Calculated properties

formula & symmetry & theory & result \\
\hline
CaSn4O9 & C2 & MACE-MPA-0 (machine-learned potential) & shear modulus (Hill average) 23.44 GPa; Young's modulus (Hill average) 64.22 GPa; highest zone-centre vibration of the computed cell 731.0 cm⁻¹; Poisson's ratio (Hill average) 0.370; longitudinal speed of sound in a polycrystal 4.736 km/s; transverse speed of sound in a polycrystal 2.150 km/s \\
orthorhombic ordered CdS$_{0.6}$Te$_{0.4}$ & No. 44 & GGA-PBEsol & shear modulus (Hill average) 16.07 GPa; Young's modulus (Hill average) 43.63 GPa; Poisson's ratio (Hill average) 0.358; longitudinal speed of sound in a polycrystal 3.663 km/s; transverse speed of sound in a polycrystal 1.725 km/s \\